Simulation summary

| Crystal | Space group | Functional | Remark | Result | measured |
|---|---|---|---|---|---|
| monoclinic Mn2O8V3 | C2/m | Boltzmann equation in r²SCAN+U | without scattering by spins | ratio of maximum to minimum directional lattice thermal conductivity at 300 K from the Boltzmann transport equation with r2SCAN+U 1.43; lattice thermal conductivity along the least conductive direction at 300 K (BTE, r2SCAN+U) 4.79 W/mK; Tr(κph)/3 at 300 K from the phonon Boltzmann equation at the r2SCAN+U level 5.55 W/mK; orientationally averaged lattice contribution to the thermal conductivity for a crystallite size of 50 nm at 300 K (DFT+U, r2SCAN functional) 3.4 W/mK | - |
| B1 manganese monoxide | - | Boltzmann equation in r²SCAN+U | without scattering by spins | ratio of maximum to minimum directional lattice thermal conductivity at 300 K from the Boltzmann transport equation with r2SCAN+U 1.00; lattice thermal conductivity along the least conductive direction at 300 K (BTE, r2SCAN+U) 14.41 W/mK; Tr(κph)/3 at 300 K from the phonon Boltzmann equation at the r2SCAN+U level 14.41 W/mK; orientationally averaged lattice contribution to the thermal conductivity for a crystallite size of 20 nm at 300 K (DFT+U, r2SCAN functional) 5.76 W/mK | thermal conductivity = 11 W/(m K) (298 K) |
| α-NiMoO4 | C2/m | Boltzmann equation in r²SCAN+U | without scattering by spins | ratio of maximum to minimum directional lattice thermal conductivity at 300 K from the Boltzmann transport equation with r2SCAN+U 1.31; lattice thermal conductivity along the least conductive direction at 300 K (BTE, r2SCAN+U) 4.29 W/mK; average lattice thermal conductivity at 300 K (r2SCAN+U) 5.02 W/mK | - |
| rhombohedral Ba3Mn2O8 (barium hypomanganate) | R-3m | Boltzmann equation in r²SCAN+U | without scattering by spins | ratio of maximum to minimum directional lattice thermal conductivity at 300 K from the Boltzmann transport equation with r2SCAN+U 1.19; lattice thermal conductivity along the least conductive direction at 300 K (BTE, r2SCAN+U) 0.93 W/mK; average lattice thermal conductivity at 300 K (r2SCAN+U) 0.983 W/mK | - |
| orthorhombic Cu2O3Sr | Cmmm | Boltzmann equation in r²SCAN+U | without scattering by spins | ratio of maximum to minimum directional lattice thermal conductivity at 300 K from the Boltzmann transport equation with r2SCAN+U 2.67; lattice thermal conductivity along the least conductive direction at 300 K (BTE, r2SCAN+U) 4.60 W/mK; average lattice thermal conductivity at 300 K (r2SCAN+U) 8.43 W/mK | - |
| CuCrO4 | P-1 | Boltzmann equation in r²SCAN+U | without scattering by spins | ratio of maximum to minimum directional lattice thermal conductivity at 300 K from the Boltzmann transport equation with r2SCAN+U 3.75; lattice thermal conductivity along the least conductive direction at 300 K (BTE, r2SCAN+U) 1.79 W/mK; Tr(κph)/3 at 300 K from the phonon Boltzmann equation at the r2SCAN+U level 4.47 W/mK; orientationally averaged lattice contribution to the thermal conductivity for a crystallite size of 20 nm at 300 K (DFT+U, r2SCAN functional) 2.36 W/mK | - |
| triclinic MnO4Ta | P-1 | Boltzmann equation in r²SCAN+U | without scattering by spins | ratio of maximum to minimum directional lattice thermal conductivity at 300 K from the Boltzmann transport equation with r2SCAN+U 2.00; lattice thermal conductivity along the least conductive direction at 300 K (BTE, r2SCAN+U) 5.53 W/mK; average lattice thermal conductivity at 300 K (r2SCAN+U) 8.50 W/mK | - |
| orthorhombic BiInMnO5 | Pbam | Boltzmann equation in r²SCAN+U | without scattering by spins | ratio of maximum to minimum directional lattice thermal conductivity at 300 K from the Boltzmann transport equation with r2SCAN+U 2.04; lattice thermal conductivity along the least conductive direction at 300 K (BTE, r2SCAN+U) 2.82 W/mK; average lattice thermal conductivity at 300 K (r2SCAN+U) 3.99 W/mK | - |
| orthorhombic nickel orthoarsenate | - | Boltzmann equation in r²SCAN+U | without scattering by spins | ratio of maximum to minimum directional lattice thermal conductivity at 300 K from the Boltzmann transport equation with r2SCAN+U 1.28; lattice thermal conductivity along the least conductive direction at 300 K (BTE, r2SCAN+U) 12.98 W/mK; Tr(κph)/3 at 300 K from the phonon Boltzmann equation at the r2SCAN+U level 14.82 W/mK; orientationally averaged lattice contribution to the thermal conductivity for a crystallite size of 20 nm at 300 K (DFT+U, r2SCAN functional) 4.31 W/mK | - |
| CaCoZr(PO4)3 | R3c | Boltzmann equation in r²SCAN+U | without scattering by spins | ratio of maximum to minimum directional lattice thermal conductivity at 300 K from the Boltzmann transport equation with r2SCAN+U 1.20; lattice thermal conductivity along the least conductive direction at 300 K (BTE, r2SCAN+U) 1.30 W/mK; average lattice thermal conductivity at 300 K (r2SCAN+U) 1.47 W/mK | - |
| orthorhombic LiCoAsO4 (lithium cobalt arsenate) | Pnma | Boltzmann equation in r²SCAN+U | without scattering by spins | ratio of maximum to minimum directional lattice thermal conductivity at 300 K from the Boltzmann transport equation with r2SCAN+U 1.67; lattice thermal conductivity along the least conductive direction at 300 K (BTE, r2SCAN+U) 1.69 W/mK; average lattice thermal conductivity at 300 K (r2SCAN+U) 2.36 W/mK | - |
| monoclinic Au2CuO4Ru | P2/m | Boltzmann equation in r²SCAN+U | without scattering by electrons or spins; metallic, and in good metals electrons carry most of the heat; the lattice part leaves out scattering by electrons, so may be too high | ratio of maximum to minimum directional lattice thermal conductivity at 300 K from the Boltzmann transport equation with r2SCAN+U 2.59; lattice thermal conductivity along the least conductive direction at 300 K (BTE, r2SCAN+U) 3.90 W/mK; average lattice thermal conductivity at 300 K (r2SCAN+U) 6.84 W/mK | - |
| Bi2FeGaO6 | P1 | Boltzmann equation in r²SCAN+U | without scattering by spins | ratio of maximum to minimum directional lattice thermal conductivity at 300 K from the Boltzmann transport equation with r2SCAN+U 2.31; lattice thermal conductivity along the least conductive direction at 300 K (BTE, r2SCAN+U) 1.16 W/mK; average lattice thermal conductivity at 300 K (r2SCAN+U) 1.92 W/mK | - |
| orthorhombic Cr2GeO8Te | Cmmm | Boltzmann equation in r²SCAN+U | without scattering by spins | ratio of maximum to minimum directional lattice thermal conductivity at 300 K from the Boltzmann transport equation with r2SCAN+U 1.79; lattice thermal conductivity along the least conductive direction at 300 K (BTE, r2SCAN+U) 27.90 W/mK; average lattice thermal conductivity at 300 K (r2SCAN+U) 38.9 W/mK | - |
| Y3VO6 | R-3 | Boltzmann equation in r²SCAN+U | without scattering by spins | ratio of maximum to minimum directional lattice thermal conductivity at 300 K from the Boltzmann transport equation with r2SCAN+U 1.06; lattice thermal conductivity along the least conductive direction at 300 K (BTE, r2SCAN+U) 4.34 W/mK; Tr(κph)/3 at 300 K from the phonon Boltzmann equation at the r2SCAN+U level 4.50 W/mK | - |
| triclinic As2Cu5O10 | P-1 | Boltzmann equation in r²SCAN+U | without scattering by spins | ratio of maximum to minimum directional lattice thermal conductivity at 300 K from the Boltzmann transport equation with r2SCAN+U 2.00; lattice thermal conductivity along the least conductive direction at 300 K (BTE, r2SCAN+U) 1.31 W/mK; Tr(κph)/3 at 300 K from the phonon Boltzmann equation at the r2SCAN+U level 1.88 W/mK; orientationally averaged lattice contribution to the thermal conductivity for a crystallite size of 50 nm at 300 K (DFT+U, r2SCAN functional) 1.5 W/mK | - |
| MgNi2F6 | P-31m | Boltzmann equation in r²SCAN+U | without scattering by spins | ratio of maximum to minimum directional lattice thermal conductivity at 300 K from the Boltzmann transport equation with r2SCAN+U 1.24; lattice thermal conductivity along the least conductive direction at 300 K (BTE, r2SCAN+U) 9.61 W/mK; Tr(κph)/3 at 300 K from the phonon Boltzmann equation at the r2SCAN+U level 11.14 W/mK; orientationally averaged lattice contribution to the thermal conductivity for a crystallite size of 20 nm at 300 K (DFT+U, r2SCAN functional) 5.41 W/mK | - |
| Mg14FeVO16 | Pmmm | Boltzmann equation in r²SCAN+U | without scattering by spins | ratio of maximum to minimum directional lattice thermal conductivity at 300 K from the Boltzmann transport equation with r2SCAN+U 1.21; r2SCAN+U phonon thermal conductivity at 300 K in the direction of poorest heat conduction 20.4 W/mK; Tr(κph)/3 at 300 K from the phonon Boltzmann equation at the r2SCAN+U level 22.18 W/mK | - |
| Ca3Cu2O5 | Immm | Boltzmann equation in r²SCAN+U | without scattering by spins | ratio of maximum to minimum directional lattice thermal conductivity at 300 K from the Boltzmann transport equation with r2SCAN+U 1.44; lattice thermal conductivity along the least conductive direction at 300 K (BTE, r2SCAN+U) 6.01 W/mK; average lattice thermal conductivity at 300 K (r2SCAN+U) 7.38 W/mK | - |
| triclinic Cu2MgO8P2 | P1 | Boltzmann equation in r²SCAN+U | without scattering by spins | ratio of maximum to minimum directional lattice thermal conductivity at 300 K from the Boltzmann transport equation with r2SCAN+U 1.78; lattice thermal conductivity along the least conductive direction at 300 K (BTE, r2SCAN+U) 4.28 W/mK; average lattice thermal conductivity at 300 K (r2SCAN+U) 6.17 W/mK | - |